Computed values

[DFT (r2SCAN)] La3MnGaS7 (P63): ab-plane hole mass = 4.6 mₑ, hole mass parallel to the c-axis = 4.8 mₑ
[r2SCAN + SOC] CuAu-ordered Ga0.5Al0.5As: SOC-induced split-off energy of the valence band = 0.31 eV, SOC-induced valence-band spin splitting = 0.00 meV, conduction-electron spin splitting = 1 meV, conduction-band spin-splitting coefficient α = 0.11 eV Å
[r2SCAN shifted to the HSE06 gap] K2RuCl4F2 (C2/m): refractive index extrapolated to infinite wavelength = 1.81, optical dielectric constant = 3.28, real part of the complex refractive index at 589 nm = 1.88, Δn(λ → ∞) = 0.160, optical anisotropy Δn (589 nm) = 0.185, absorption threshold for vertical transitions at α = 1 μm⁻¹ = 3.02 eV
[DFT (r2SCAN)] triclinic Ni6Pt2Sb (nickel platinum antimonide) (P-1, No. 2): size of the spin moment per platinum atom with spin-orbit interaction included = 0.26 μB, total spin moment (SOC included) = 3.40 μB per formula unit